Calculated properties

hydroxylated ZrO2(001) of the monoclinic phase, with 7.5 bridging OH groups per nm², reaction O-Zr(C5H5)(NMe2)2* + H2O → O-Zr(C5H5)(NMe2)(OH)* + HNMe2 (co-reactant's ligand exchange; following O-H* + ZrCp(NMe2)3 → O-Zr(C5H5)(NMe2)2* + HNMe2; the grafted Zr is bonded to two O and one OH of the surface), calculated in a cell of 1.07 square nanometers | HSE06-D3(BJ)//r²SCAN+rVV10 (remark: not checked against measurements) | E(pre-reaction complex) − E(surface) − E(gas-phase reactant): -0.84 eV | overall reaction energy ΔE (isolated reactants → isolated products): -0.38 eV | E(separated products) − E(separated reactants) at the best site found: -1.20 eV | energy change on going from infinitely separated reactants to surface-bound products, before any desorb: -1.22 eV | ΔE_des (gaseous product): 0.84 eV
amorphous gallium-zinc oxide (2:1 Ga:Zn), Ga atom (bonded to 4 O; 2.81 Å from the defect) at an O vacancy (charge 0; the missing O was bonded to 3 Ga; nearest metals Ga at 1.4 Å, Ga at 1.5 Å, Ga at 2.8 Å, Ga at 3.4 Å and Ga at 3.6 Å) | DFT (r2SCAN) (remark: not checked against measurements; a learned potential made the glass; includes a lasting rearrangement of the glass; with the core hole its sign may differ) | Ga 1s binding energy shift without final-state effects, relative to the Ga average in the defect-free film: -0.08 eV | ΔEB(Ga 1s, initial state) with respect to the same site in the defect-free cell: -0.14 eV
the gas-phase protolysis Ta(CH3O)2F3 + CH3OH → Ta(CH3O)3F2 + HF | collision-limit rate theory on ωB97M-V//ωB97X-D3(BJ) (remark: this method missed its lab check on rates; no saddle was found, and the real rate may be far lower) | log10 of an upper limit on the rate constant (cm³ molecule⁻¹ s⁻¹) at 100 °C in the high-pressure limit: -14.4 | log10 of an upper limit on the rate constant (cm³ molecule⁻¹ s⁻¹) at 200 °C in the high-pressure limit: -13.6 | log10 of an upper limit on the rate constant (cm³ molecule⁻¹ s⁻¹) at 300 °C in the high-pressure limit: -13.0 | log10 of an upper limit on the rate constant (cm³ molecule⁻¹ s⁻¹) at 400 °C in the high-pressure limit: -12.6
dissociation of adsorbed IrF6 into adsorbed IrF5 and F on Si-precovered Ir(211) (3.7 Si atoms per nm²), 1.09 nm² of surface per periodic cell | RPBE//rev-vdW-DF2 (remark: it may split as it lands; further bonds break past the saddle; the top lies below the separated reactants or products) | activation energy from the adsorbed reactant: -0.05 eV
magnesium and zirconium co-doped Al0.75Sc0.25N, hexagonal BN-like polymorph with planarity enforced, 4.17% and 4.17% of cation sites respectively, zero stress, one Al32Sc12Zr2Mg2N48 special quasirandom structure (SQS) | DFT (r2SCAN) (remark: not checked against measurements) | relative energy with respect to the wurtzite phase: 93.3 meV per formula unit
clean (1-102) face of Al2O3 in the alpha phase, surface Al atom (bonded to 5 O, and to F of the adsorbate; level with the adsorbate-free surface's top heavy atom) beside reacted HF (split into F (on Al) and H (on O)), coverage 0.82 × 10¹⁴ cm⁻² | PBEsol ΔSCF on r²SCAN+rVV10 geometries (remark: its lab check passed, but had no case like this; other products may be lower) | ΔEB(Al 2p3/2) relative to the substrate line: 0.05 eV
elemental silver (#225), free-standing wire, 2.29 nm across and running along [110],, 69 atoms/cell | DFT (r2SCAN) (remark: this method missed its lab check on elements' work functions) | work function Φ: 4.24 eV
a 5-atom Ni cluster on monolayer MoTe2, unreacted with the surface | DFT-PBEsol (remark: the same calculation in r2SCAN+rVV10 missed its lab check; an atom lies within the surface; rests on an intact structure that is metastable against reacting with the surface; the flat form isn't level) | energy of the non-flat (heaped or upright) geometry referenced to the flat-lying geometry: -0.57 eV
AlSb (space group F-43m) doped with 5.4×10²⁰ cm⁻³ Cd occupying 3.12% of the Al sublattice, periodic dopant array, charge state q = 0, cell fixed to the undoped r2SCAN+rVV10 lattice, no SOC | TASK on r²SCAN geometries (remark: the same calculation in HSE06 missed its lab check) | calculated band gap change of the undoped host at the same hole concentration in a jellium background: 0.019 eV | conductivity effective mass of the undoped host with an equal hole concentration in jellium: 0.410 m_0 | unscreened plasmon energy of the undoped host at matched hole density in a homogeneous neutralizing background: 1.34 eV
Zn4SeS3 (P-43m), interstitial Mn, an ordered alloy, in the growth that favours it most, with chemical potentials relative to the elements of -0.45 eV for Mn | r²SCAN with HSE06 band edges (remark: a lower state may be missing; the defect may not keep this charge in a larger cell; not checked against measurements) | energy of formation for net charge -2 with the electron chemical potential at the VBM: 10.35 eV
thermal-mode ALD Pt on Pt(111) (precursor: Pt(CH2CHCH2)2, co-reactant: CH3CH2OH), doses: 10 Pa for 2 s then 100 Pa for 10 s, with 5 s purges | a mean-field microkinetic model on rev-vdW-DF2 (worse than guessing on published processes) (remark: this model missed its lab check; the precursor already loosens a ligand as it lands; the model has no sink for the precursor's carbon, so any that stays limits growth; unlimited, CVD-like growth from an endless supply of gas, with solid C favoured) | net number of Pt atoms deposited per unit area per cycle at 100 °C: 63 atoms/nm² | net number of Pt atoms deposited per unit area per cycle at 200 °C: 14000 atoms/nm² | net number of Pt atoms deposited per unit area per cycle at 400 °C: 19 atoms/nm²
cobalt (#225), Ar in an interstitial position (Ar_{i}), spin-polarized FM, under 1 bar Ar, ignoring compound precipitation | r²SCAN on rescaled RPBE geometries (remark: not checked against measurements; the small cell strains the interstitial, raising its energy; this functional tends to overestimate metals' moments) | base-10 logarithm of the solid solubility of argon at 100 °C in atoms per matrix atom: -161.6 | base-10 logarithm of the solid solubility of argon at 400 °C in atoms per matrix atom: -92.7 | base-10 logarithm of the solid solubility of argon at 800 °C in atoms per matrix atom: -60.7
c-silicon, defect pair of H in an interstitial position and a Pt substitutional (H_{i}–Pt_{Si}), global-minimum configuration found for each charge state | hybrid DFT (HSE06) (remark: the spin is unsure) | change in defect formation energy at -1.5% volumetric strain under hydrostatic deformation, charge state -1, Fermi level at the VBM: 4 meV | change in defect formation energy at +1.5% volumetric strain under hydrostatic deformation, charge state -1, Fermi level at the VBM: -6 meV | change in defect formation energy at -2% biaxial strain in the (001) plane, most favorable orientation, charge state -1, Fermi level at the VBM: -277 meV | change in defect formation energy at +2% biaxial strain in the (001) plane, most favorable orientation, charge state -1, Fermi level at the VBM: -327 meV | strain-induced shift in formation energy for the lowest-energy defect orientation, uniaxial stress along [110], -1% strain, q = -1, EF = E_VBM: -179 meV
substitutional N on an O site near the amorphous Al2O3/amorphous InGaZn4O7 interface, at a depth of 5.2 Å in amorphous Al2O3 from interface 1, 3-fold coordinated by Al | TASK (remark: one site in one model; shallow levels aren't counted) | most stable defect charge state with the Fermi energy at the amorphous InGaZn4O7 valence-band edge: 1 e | most stable charge state when EF lies at the CBM of a-InGaZn4O7: -1 e
single tungsten adatom on Ru(0001) whose surface layer is a quarter Ge | RPBE (remark: the same calculation in r2SCAN+rVV10 missed its lab check on metal adatoms; the added element's arrangement is assumed) | energy change on adsorbing an isolated atom on the surface (negative if bound): -5.759 eV
Hf(NH2)Br4(a) → HfBr4(a) + NH2(a), HfN(100), Hf/N termination | harmonic transition-state theory on RPBE//rev-vdW-DF2 | decadic logarithm of the forward rate coefficient in s⁻¹ at 200 °C: 0.9 | decadic logarithm of the forward rate coefficient in s⁻¹ at 300 °C: 2.9 | decadic logarithm of the forward rate coefficient in s⁻¹ at 400 °C: 4.4 | log10 of the reverse rate constant in s⁻¹ at 300 °C, per site at unit coverages: 6.0
HCOOH adsorbed on Mo(110) precovered with 2.3 (Cp) per nm², 1.75 nm² cell | rev-vdW-DF2 | net atoms-in-molecules (AIM) charge of the adsorbate: -1.06 e | change in work function due to adsorption: 0.05 eV
amorphous In2O3 (a-In2O3), In atom (bonded to 6 O at 2.12 to 2.31 Å) (the lower in coupling of 2 such), undefected host, quenched structure no. 6 | HSE06 on r²SCAN geometries (remark: such values missed their lab check, which had only other elements; a learned potential made the glass) | C_Q(¹¹⁵In): -165 MHz
HfO2/SiO2 dielectric stack on the (001) surface of Si0.75Ge0.25 constrained in plane to the Si lattice constant, Si dangling bond (backed by one Ge, one O and one Si) with added S (charge +1; at the Si0.75Ge0.25/SiO2 interface at the channel's upper face; nearest its centre are S at 1.0 Å, Si at 1.0 Å and O at 2.3 Å) in a stack | PBEsol on HSE06 geometries (remark: atoms' shifts narrowly missed their lab check; one small model of the interface; the alloy is an ordered stand-in; the defect has rebonded away from its first site) | defect-induced initial-state Si 2p CLS of a single atom at 1.0 Å from the centre of the defect: 1.72 eV | initial-state contribution to the defect-induced O 1s binding-energy shift ΔEB of an individual atom 2.3 Å from the defect center (algebraically lower of 2 distinct shifts at that distance): 0.62 eV | initial-state O 1s core-electron binding energy shift (ΔCEBE) induced by the defect on one atom lying 2.3 Å from its centre, the higher in value of 2 classes at that radius: 2.33 eV | defect-induced initial-state Ge 2p CLS of a single atom at 2.6 Å from the centre of the defect: 0.73 eV | defect-induced initial-state Si 2p CLS of a single atom at 2.8 Å from the centre of the defect: 0.42 eV | defect-induced initial-state O 1s CLS of a single atom at 3.0 Å from the centre of the defect: 0.51 eV
rhombohedral LaAlO3 (R-3c), vacancy of Al, net spin 3 μB at charge +2 and 2 μB at charge +1 | DFT (r2SCAN) (remark: the same atoms are lower as another defect; the spin is unsure; from an extrapolated curve; such values missed their lab check) | lattice relaxation energy in charge state +2, starting from the relaxed structure of charge state +1: 0.58 eV | SHR in charge state +2, from the geometry of charge state +1: 19
H⁺ dissociation from aqueous [TaO(C3H2O4)(OH)2(H2O)]⁻ to form [TaO(C3H2O4)(OH)3]²⁻, ligand, in any protonation state: malonate | ωB97M-V/SMD//B3LYP-D4 with 12 explicit outer waters plus a DLPNO-CCSD(T) correction found without them (remark: the same calculation in ωB97M-V/SMD missed its lab check; the method's mean absolute error on like measurements is 1.9 log units) | acidity constant pK_a at 25 °C: 7.6
4H-silicon carbide, Ru-for-Si substitution (RuSi), 4H structure, h site of the Si sublattice, defect charge +1, 1 unpaired e⁻, scattering by free carriers omitted, mean over directions | r²SCAN + T-matrix and Boltzmann transport (remark: this method missed its lab check on dopants that give free carriers; the defect's scattering is probably a little low; leaves out scattering by the defect's spin or reorientation; rough, as it's largely extrapolated to long waves; rough, as its electronic state depends on the k-points; sensitive to a small gap between the defect's levels) | lattice part of the thermal conductivity at 300 K with 1 × 10²¹ defects per cm³: 61.1 W m-1 K-1
180° domain wall lying on (11-20) in R3c LiNbO3, the Y wall | r²SCAN+rVV10 (remark: not checked against measurements) | calculated band gap (of a single domain, on the supercell's k-mesh): 4.02 eV | calculated band gap (with the walls, on the supercell's k-mesh): 3.54 eV | upward shift of the valence band top from its single-domain position: 0.07 eV | conduction band offset relative to a single domain: -0.40 eV
EtCp release from Al(CH3CH(CH2)CH3)2(EtCp)* to Al(CH3CH(CH2)CH3)2* on RuAl(110) terminated by both Al and Ru, with the EtCp remaining adsorbed as EtCp* | optB88-vdW//rev-vdW-DF2 (remark: the same calculation in rev-vdW-DF2 missed its lab check; an adsorbate's ring lies on the surface, and has nearly left its metal) | activation energy from the adsorbed reactant: 0.22 eV
dissociation of Mo(CO)6* into Mo(CO)5* and CO* on Mo/N-terminated β-Mo2N(001) | r²SCAN+rVV10//rev-vdW-DF2 (remark: this method puts whole depositions too far uphill) | surface reaction energy ΔE, each adsorbate in its own cell: -1.59 eV
monoclinic gallia, defect pair of a Li-for-Ga substitution and a Ca-for-Ga substitution (LiGa–CaGa), charge -1, on the Ga site with 4 O at 1.84 to 1.87 Å and the Ga site with 6 O at 1.94 to 2.07 Å, atom: Li with 4 O at 1.79 to 1.92 Å, part of the defect | r²SCAN ΔSCF (remark: such values missed their lab check, which had only other elements) | Li 1s core-level shift with respect to Li_Ga in the -2 charge state: 0.40 eV | initial-state contribution to the Li 1s core-level shift relative to substitutional Li on the Ga site in charge state -2: 0.57 eV | final-state contribution to the Li 1s core-level shift relative to Li on the Ga site in charge state -2: -0.17 eV
α-cristobalite SiO2(101) with 4.9 single silanols per nm², surface O atom (bonded to 2 Si, and to La of the adsorbate; 1.7 Å below the adsorbate-free surface's top heavy atom) beside the adsorbed product of the step O-La(C5H5)2* + O3 → O-La(C5H5)(C5H5O3)* (earlier: LaCp3 binds at O-H and loses Cp as CpH), coverage 0.61 per nm² | r²SCAN+rVV10 (remark: the product may have lower forms) | shortest O–Si bond length: 1.63 Å | max. O-Si bond distance: 1.65 Å | O(surface)-La(adsorbate) bond distance: 2.89 Å
Ge(100)-(2×1) slab fully Cl-capped at the dimers, one Cl per dimer atom, etch step (*Ge)2(*GeCl)GeCl + Br(g) → (*Ge)2GeBrCl + *GeCl• (Br• breaking the Ge-Ge dimer bond), simulation cell with a 1.28 nm² cross-section parallel to the surface | HSE06-D3(BJ)//r²SCAN+rVV10 with a ωB97M-V cluster correction (remark: not checked against measurements; without the halogen atom's spin-orbit coupling) | E_ads of the reactant prior to reaction (more negative = stronger binding): -0.18 eV | energy of the product relative to the separated reactants: -1.18 eV
IrAl3 (#194), unsupported (0001) film with a thickness of 0.77 nm, made, 6 atomic layers, Al termination top and bottom, bulk-truncated d12 = 1.32 Å to the mixed Al/Ir layer, 300 K, I ∥ [1-100] | PBEsol on rescaled r²SCAN geometries (remark: not checked against measurements) | ballistic conductance per unit width at E − EF = -0.2 eV: 4.88 G₀/nm | ballistic conductance per unit width at E − EF = -0.1 eV: 5.80 G₀/nm | ballistic conductance per unit width at E − EF = +0.1 eV: 5.18 G₀/nm | ballistic conductance per unit width at E − EF = +0.2 eV: 4.92 G₀/nm
β-Si3N4(0001) at surface densities of 6.0 F nm⁻² and 6.0 NH nm⁻², etch step (*N)2SiF2 + CH3F(g) → (*N)SiF3 + *N(CH3) (CH3F breaking the Si-N back bond; once the site has reacted with 1 HF; the site also has a dative bond to *NH2), computational cell spanning 1.50 nm² in the surface plane | rev-vdW-DF2//r²SCAN+rVV10 (remark: r2SCAN+rVV10 missed its lab check on barriers) | barrier height ΔE‡ above the adsorbed pre-reaction complex: 2.27 eV | E(TS) − E(separated reactants): 2.02 eV | reverse barrier: 1.68 eV | overall activation energy (maximum energy increase from any state to any subsequent state): 2.27 eV
luzonite Ga3AlAs4 (P-43m), interstitial Ta, an ordered alloy | DD-RSH-CAM (remark: a lower state may be missing; this method missed its lab check on levels) | emission FWHM at 300 K for hole capture in charge state +1: 0.22 eV
gaseous Ti(NCO)(NMe2)3, name: tris(dimethylamido)(isocyanato)titanium | G0W0@ωB97X-D3(BJ)//ωB97X-D3(BJ) (remark: not checked against measurements) | ionization energy of occupied level 13, counted from the highest, degenerate levels grouped: 16.5 eV | ionization energy of occupied level 14, counted from the highest, degenerate levels grouped: 20.0 eV | ionization energy of occupied level 15, counted from the highest, degenerate levels grouped: 23.0 eV | ionization energy of occupied level 16, counted from the highest, degenerate levels grouped: 27.3 eV | ionization energy of occupied level 17, counted from the highest, degenerate levels grouped: 27.3 eV | ionization energy of occupied level 18, counted from the highest, degenerate levels grouped: 32.5 eV